r²SCAN+rVV10 predicts that TlIn3Se4(110) surface [#97] (remark: may be polar) has a surface formation energy of 0.65 J/m^2.

DFT-PBEsol gives the (100) surface of MgSc2O4 [Fd-3m] (remark: may be polar) a surface formation energy of 1.83 J/m^2.

DFT-r2SCAN predicts that Ta2Fe3GaAs(11-20) surface [#160] (without spin polarization) has a surface formation energy of 2.45 J/m^2.

r²SCAN+rVV10 predicts that ordered GeTe0.25Se0.75(100) surface [#31] has a surface formation energy of 0.30 J/m^2.

DFT-r2SCAN predicts that ordered PtGe0.5Si0.5(100) surface [#14] has a surface formation energy of 0.75 J/m^2.

DFT-r2SCAN predicts that Al4W3N8(10-11) surface [#194] has a surface formation energy of 2.08 J/m^2.

DFT-r2SCAN gives the (121) surface of DyAlO3 [Pnma] a surface formation energy of 1.70 J/m^2.

DFT-r2SCAN gives NaCaPt6Ag2B2(10-12) surface [#191] a surface formation energy of 1.36 J/m^2.

DFT-r2SCAN predicts that spinel CaY2S4(311) surface has a surface formation energy of 0.82 J/m^2.

r²SCAN+rVV10 predicts that the (10-14) surface of Cs2SnGeBr6 [R3] has a surface formation energy of 0.24 J/m^2.

DFT-r2SCAN gives the (100) surface of Mg3GeN [Pm-3m] a surface formation energy of 0.92 J/m^2.

DFT-r2SCAN predicts that YSc3C3(13-41) surface [#161] (remark: may be polar) has a surface formation energy of 1.68 J/m^2.

DFT-r2SCAN predicts that Sb2SiO5(130) surface [#36] has a surface formation energy of 0.06 J/m^2.

DFT-r2SCAN gives the (10-11) surface of GeIr4Te7 [R3] a surface formation energy of 0.62 J/m^2.

DFT-r2SCAN gives Cu4Hf3O8(11-20) surface [#166] a surface formation energy of 1.21 J/m^2.

DFT-r2SCAN gives Cu3Al2(511) surface [#63] a surface formation energy of 1.46 J/m^2.